## trigonal Bi1 Co1 O6 Pt1 (P3̄1c, No. 163)
HSE06 hybrid DFT results
calculated smallest direct gap: 0.19 eV
calculated electronic band gap Eg with SOC included: 0.13 eV
calculated SOC-corrected minimum direct gap: 0.13 eV

## cubic Mn1 Pt1 Rh1 Ti1 (F4̄3m, No. 216)
r2SCAN meta-GGA results
absorption cross section per unit volume of a small sphere in water from 400 to 700 nm: 11 μm²/μm³
absorption cross section per unit volume of a small sphere in water from 700 to 1350 nm: 6.0 μm²/μm³